DFT results

## CaAl2Se4 (R-3m)
HSE06+D3 results
magnetic moment per atom: 0.00 μB per atom